Formula; Space group; Case; Method; Calculated lowest direct bandgap [eV]
Nb2Mo2S3Se5; Cm, No. 8; ultrathin sheet, 2 layers; HISS; 0.467
Sb2S2Te; R3m, No. 160; -; PBEsol+D3(BJ); 0.779
CuPdBiSe3; P212121; (001) surface, 20.0 Å film; TM; 0.684
Ca2Au2PSb; P3m1, No. 156; (11-20) facet, 8.9 Å film; vdW-DF3-opt2; 0.616